Calculations on an isolated slab with 6 metal-atom layers built from bulk antipolar Pbca HfO2 in the (001) orientation (indexed in a 10.0 × 5.2 × 5.0 Å basis, double-sided H2O adsorption, 5 per side per 52 Å² cell) with r²SCAN on r²SCAN+rVV10 geometries (remark: the same calculation in r2SCAN+rVV10 missed its lab check) yield a surface energy σ (mean of both faces, relative to the crystal and free H2O at 0 K) of -0.2 J/m^2 and an integral adsorption energy per H2O, starting from the uncovered film (negative for exothermic uptake) of -1.408 eV.
With rev-vdW-DF2 on r²SCAN+rVV10 geometries, we obtain for one Ne atom in Si36O75H6 model of amorphous SiO2 with a 1:6 OH-to-Si ratio (guest in the most stable position of one cell, its centre 3.15 Å from the nearest atom of the empty glass, nearest guest–host pair Ne–O at 3.15 Å) (remark: not checked against measurements; the glass is a bond-switching model) an E(host + dissolved gas) − E(host) − E(free gas) of -0.11 eV.
Calculations on the reaction Ru(chd)(CO)* → Ru(chd)* + CO* on Ru/Si-terminated CsCl-type RuSi(110) (chd: 1,3-cyclohexadiene) with optB88-vdW//rev-vdW-DF2 (remark: this method puts whole depositions too far uphill) yield a reaction energy at infinite separation of the adsorbed species of 0.14 eV.
Calculations on F_O in low-density a-InGaZnO4 (4.75 g/cm³) (O site with bonds to Ga (1.86, 1.89 Å) and In (2.23 Å) before defect formation, ε_F at the CBM, μ = ½E(F2) and ½E(O2)) with HSE06 hybrid DFT (remark: a learned potential made the glass; not checked against measurements; one site in one model) yield an energy of formation for charge state +1 of -0.64 eV and an energy of formation for charge state -1 of 0.16 eV.
With RPA+rSE@PBEsol//r²SCAN+rVV10, we obtain for adsorbed SiH4 on amorphous SiO2 at an OH coverage of 4.1 groups per nm² (associative (non-dissociative) adsorption at 0.69 nm⁻²) (remark: not checked against measurements; one small patch, and a learned potential made the glass; the surface is metastable, as it has a lower form) an adsorption energy, defined as E(adsorbate/surface) − E(surface) − E(free adsorbate) of -0.31 eV.
With r²SCAN+rVV10, we obtain for WF6 over Ir(111) partly covered by a (2×2) O adlayer of one-quarter monolayer in fcc threefold hollows (associative (non-dissociative) adsorption at 0.98 nm⁻²) (remark: partly dissociated, with a bond stretched by over 18%; a bond of the surface opens) a shortest F(adsorbate)-Ir(surface) bond length of 2.04 Å, a shortest W(adsorbate)-O(surface) bond length of 1.79 Å and a largest Δr(W–F) upon adsorption of 0.361 Å.
Calculations on the undissociated 60° dislocation in aluminum monophosphide (AlP) (#216) (Burgers vector 1/2⟨110⟩, line along ⟨110⟩, glide plane (111), core structure: shuffle set, with a fivefold column, dipole array with cores 18 Å apart) with r2SCAN meta-GGA (remark: not checked against measurements) yield a d_min(Al-P) at the P core of 2.27 Å and a longest Al–P bond length in the P dislocation core of 2.80 Å.
With r²SCAN with a full core hole, we obtain for an O atom (neighbours In at 2.06 Å (which has 5 O), In at 2.16 Å (6 O), In at 2.19 Å (6 O), In at 2.32 Å (6 O)) in amorphous In-Ga mixed oxide with a molar In-to-Ga ratio of 3:1 (melt-quench model no. 2, without defects, 1 eV smearing, energy calibration from the experimental ZnO peak position) (remark: such values missed their lab check; a learned potential made the glass) an oxygen K-edge photoabsorption onset (defined by σ reaching 0.25 Mb) of 531.55 eV, an E_centroid (O K-edge XAS, 528–548 eV) of 538.59 eV, an O K-edge XAS peak position (1st of 3 peaks) of 533.4 eV, a hν at the 2nd of 3 O K-edge absorption maxima of 538.0 eV and an energy of the 3rd of 3 peaks in the O K-edge XAS spectrum of 540.3 eV.